We ran DFT (r2SCAN) on intermetallic TiTaSn in I4/mmm, #139 and found that its atomic volume is 19 Å3/atom.